DFT results

compound; symmetry; case; method; remark; result
AlCuRu4Mo2; R-3m; neutral Ru vacancy defect (Vac(Ru)) (8-fold site), 32-atom cell, μi = μi(pure element); r2SCAN; -; E_form 1.90 eV
Al2In; P-3m1; Ga dopant on an Al site (Ga(Al)), on 1 of 18 sublattice sites; r2SCAN; -; "unit-cell parameter a 3.026 Å; lattice parameter c 7.380 Å; mean dopant-site bond length (CN = 12) 3.014 Å; relative change in mean atomic volume 0.435 %"
GaK3H6; Fm-3m; -; GW (G0W0 from HSE06); -; computed band gap 4.21 eV
Mo3S5Te; Cm; 2D sheet, 1-layer-thick film; HISS; -; computed lowest direct bandgap 2.198 eV
Al8Co4Sc; Immm; Cd dopant on an Al site (Cd(Al)) (next to 5 Al, 4 Co and 1 Sc), on 1 of 16 sublattice sites; r2SCAN; -; ΔE_sub 1.35 eV
In8Sr; I4/mmm; (100)-oriented surface, 9.8 Å thick layer; r2SCAN; doubtful: the cells may differ in a second way, such as a distortion that only some of them made, so their differences needn't come from the stated change; surface energy per unit area 0.32 J/m²
double perovskite PtLa2MgO6; -; Ca dopant on a Mg site (Ca(Mg)), on 1 of 4 sublattice sites; PBEsol; -; ΔE_sub 0.06 eV
Ra2Si; Fm-3m; (111) surface, 9.3 Å film; HSE12s; -; vacuum work function 2.01 eV
ordered ZrCuGe0.5Si0.5P; P-4m2; neutral P-on-Ge antisite defect (P(Ge)), simulation box of 32 atoms; LDA; -; electronic DOS in a window of about ±0.4 eV centered on the Fermi energy 0.231 states/eV per atom
GeGa4Se7; Pc; Cl substituting for Se (site 2 of 7), 1 in 28; HSE06; doubtful: a missing or small moment may come from starting with too little spin, or none; "computed maximum bandgap in the neighbourhood of the Fermi energy 2.090 eV; computed electronic gap between occupied and empty levels 0.000 eV"
Rb2TeCl2Br4; I4/m; (101)-oriented surface, 18.3 Å thick layer; HSE06; -; valence band maximum below the vacuum level 6.49 eV
Mn2VS4; C2/m; (001) surface, 5.2 Å film; r2SCAN; doubtful; surface energy per unit area 1.13 J/m²
SnGeTe3; P-31m; 2D sheet, 3 monolayers; r2SCAN+rVV10; -; cleavage energy Ecl 0.34 J/m²
AlMnSi; P4/nmm; -; r2SCAN; doubtful; K0 134 GPa
CoRh4; R-3m; (10-11)-oriented surface, 9.2 Å thick layer; PBEsol; -; "electronic DOS in a window of about ±0.2 eV centered on the Fermi energy 1.560 states/eV per atom; near-EF spin polarization -9.44 %; maximum site-projected spin moment 1.806 μ_B"
NbNiAl2; P4/mmm; Cd substituting for Al, 1 in 16; SevenNet-0 (machine-learned potential); -; ΔE_sub 1.35 eV
Mo3TaTi2; -; (110) thin film, thickness ~9 Å, Nb replacing the outermost Ti atoms; PBEsol; -; "average nearest-neighbour interatomic distance 2.650 Å; thickness d from the bottommost to the topmost atom 6.674 Å; distance from a substituted site to the nearest host atom in the film 2.666 Å"
andalusite-type Al2GeO5; -; -; MACE-MPA-0 (machine-learned potential); -; θD from the mean sound velocity 661.7 K
TcCl3 (technetium(III) chloride); C2/m; 2D sheet, 1-layer-thick film; rVV10; -; cleavage energy Ecl 0.31 J/m²
Cu2Ni3Co; P4mm; (110)-oriented surface, 5.2 Å thick layer; GAM; -; net magnetic moment μ 0.66 μB per atom
CuURbS3; Cmcm; Zn dopant on a Cu site (Zn(Cu)), on 1 of 6 sublattice sites; LDA; -; "electronic DOS in a window of about ±0.4 eV centered on the Fermi energy 1.083 states/eV per atom; near-EF spin polarization 95.58 %; net magnetic moment of the simulation cell (spin only) 13 μ_B; maximum site-projected spin moment 1.877 μ_B"
AuCaSr2; Pnma; (001)-oriented surface, 10.7 Å thick layer; SevenNet-0 (machine-learned potential); -; surface energy per unit area 0.29 J/m²
Cu3Ta4; P6/mmm; neutral Cu-on-Ta antisite defect (Cu(Ta)) (14-fold site), simulation box of 28 atoms; optB88-vdW; -; electronic DOS in a window of about ±0.4 eV centered on the Fermi energy 0.843 states/eV per atom
IrTiSc; P-62m; (10-10)-oriented surface, 15.0 Å thick layer; r2SCAN; -; "average nearest-neighbour interatomic distance 2.567 Å; geometric slab thickness excluding atomic radii 14.11 Å; shortest interatomic distance 2.331 Å"
ordered HfSi0.5Ge0.5O4; I-4m2; -; HSE06+BSE; -; refractive index at 589 nm including excitonic effects 2.009
A15 PtV3; Pm-3n; Cd dopant on a Pt site (Cd(Pt)), on 1 of 8 sublattice sites; PBEsol; -; ΔE_sub 2.86 eV
CuPt2Mo; P4/mmm; Re dopant on a Mo site (Re(Mo)), on 1 of 8 sublattice sites; PBEsol; -; electronic DOS in a window of about ±0.4 eV centered on the Fermi energy 0.565 states/eV per atom
LaCmCl6; P-6; -; BLYP+U; doubtful; direction-averaged hole mass mh (harmonic mean) 1.763 m_0
In2Mg5Sr; Immm; neutral Mg-on-In antisite defect (Mg(In)), simulation box of 24 atoms; r2SCAN+D3(BJ); -; electronic DOS in a window of about ±0.4 eV centered on the Fermi energy 0.379 states/eV per atom
Cs4BaSrCd2As4; I-42m; -; B3LYP; -; ΔE_mix vs. P-4m2 Cs2SrCdAs2 and P-4m2 Cs2BaCdAs2 1.761 meV atom⁻¹
Rh5Ge3; Pbam; (100) surface, 13.5 Å film; SevenNet-0 (machine-learned potential); -; surface energy per unit area 1.41 J/m²
AlZnCu4; C2/m; -; HSE06; doubtful: it includes the strain energy of another functional's geometry; enthalpy of formation -0.14 eV/atom